Calculated properties

triclinic ThV2O7·2H2O [P-1]; r2SCAN; minimum oxygen–hydrogen bond distance d_min 0.97 Å; minimum vanadium–oxygen bond distance d_min 1.63 Å; minimum thorium–oxygen bond distance d_min 2.33 Å
hexagonal HfPtGa [P-62c]; r2SCAN; minimum platinum–gallium bond distance d_min 2.60 Å; minimum hafnium–platinum bond distance d_min 2.78 Å
C2H6Te2 [C2/c]; r²SCAN+rVV10; minimum carbon–hydrogen bond distance d_min 1.09 Å; minimum carbon–tellurium bond distance d_min 2.16 Å
tetragonal ZrNiCu [I4mm]; r2SCAN; minimum zirconium–copper bond distance d_min 2.63 Å; minimum nickel–copper bond distance d_min 2.68 Å
orthorhombic SmOF [Pnma]; r2SCAN; minimum samarium–oxygen bond distance d_min 2.30 Å; minimum samarium–fluorine bond distance d_min 2.39 Å
MgCN2 [Pnma]; r2SCAN; minimum carbon–nitrogen bond distance d_min 1.22 Å; minimum magnesium–nitrogen bond distance d_min 2.18 Å
La5Mg8Ge8 [C2/m]; r2SCAN; d_NN(Ge–Ge) 2.59 Å; minimum magnesium–germanium bond distance d_min 2.63 Å; minimum lanthanum–germanium bond distance d_min 3.09 Å
RbSrScF6 [Imma]; r2SCAN; minimum scandium–fluorine bond distance d_min 1.99 Å; minimum strontium–fluorine bond distance d_min 2.36 Å; minimum rubidium–fluorine bond distance d_min 2.94 Å
tetragonal ZrAg4Zn5 [P4/mmm]; r2SCAN; minimum silver–zinc bond distance d_min 2.72 Å; minimum zirconium–zinc bond distance d_min 2.91 Å
orthorhombic LiTl [Cmce]; r2SCAN; minimum lithium–thallium bond distance d_min 2.80 Å
hexagonal Mg14SiBi [P-6m2]; r2SCAN; minimum magnesium–silicon bond distance d_min 3.06 Å; d_NN(Mg–Mg) 3.07 Å; minimum magnesium–bismuth bond distance d_min 3.15 Å
triclinic Rb2TaTe3 [P-1]; r²SCAN+rVV10; minimum tantalum–tellurium bond distance d_min 2.61 Å; minimum rubidium–tellurium bond distance d_min 3.58 Å
orthorhombic TiV5Cr6 [Immm]; r2SCAN; minimum vanadium–chromium bond distance d_min 2.55 Å; minimum titanium–chromium bond distance d_min 2.61 Å
C14H13N3O8 [P-1]; r²SCAN+rVV10; minimum hydrogen–oxygen bond distance d_min 0.97 Å; minimum hydrogen–nitrogen bond distance d_min 1.02 Å; minimum carbon–hydrogen bond distance d_min 1.08 Å; minimum oxygen–nitrogen bond distance d_min 1.23 Å; minimum carbon–oxygen bond distance d_min 1.24 Å; minimum carbon–nitrogen bond distance d_min 1.29 Å
tetragonal Ag2SnSbSe4 [I4/mmm]; r²SCAN+rVV10; minimum antimony–selenium bond distance d_min 2.80 Å; minimum silver–selenium bond distance d_min 2.83 Å; minimum tin–selenium bond distance d_min 2.86 Å
monoclinic Rb2TlPuCl6 [P21/c]; r²SCAN+U; minimum plutonium–chlorine bond distance d_min 2.72 Å; minimum thallium–chlorine bond distance d_min 3.15 Å; minimum rubidium–chlorine bond distance d_min 3.28 Å